Simulation summary

rev-vdW-DF2 run on rock-salt SnSe (Fm-3m, no. 225), -0.75% biaxial strain parallel to (001) finished: strain-induced change in total energy = 1.461 meV per atom, mean in-plane stress σ_∥ (positive = tensile) = -1.124 GPa